DFT results

formula	case	method	d(In–Sb) at the TS (bond formed) [Å]	d(Si–Cl) at the TS (bond formed) [Å]	d(Sb–Si) at the TS (bond cleaved) [Å]	d(In–Cl) at the TS (bond cleaved) [Å]	lower limit of the transition-state imaginary frequency [cm⁻¹]
α-cristobalite SiO2(101) with 4.9 single silanols per nm²	reaction O-InCl2* + Sb(SiMe3)3 → O-InCl(Sb(SiMe3)2)* + SiMe3Cl (ligand swap with a co-reactant; following O-H* + InCl3 → O-InCl2* + HCl; the grafted In is bonded to one O and one OH of the surface), 1.63 nm² cell	r2SCAN+rVV10	2.72	2.79	2.91	3.66	116